| crystal | system | method | remark | EB(W 4f7/2) (EF = 0, calibrated to one experimental line) [eV] | W 4f7/2 chemical shift referenced to the substrate's own W 4f7/2 line [eV] |
|---|---|---|---|---|---|
| clean W(110) | surface W atom (bonded to H and 10 W, and to C of the adsorbate; level with the adsorbate-free surface's top heavy atom) beside reacted thiophene (split into C4H4 (on W) and S (on W)), at a coverage of 0.88/nm² | PBEsol ΔSCF on r²SCAN+rVV10 geometries | its lab check passed, but had no case like this; other products may be lower | 31.27 | -0.12 |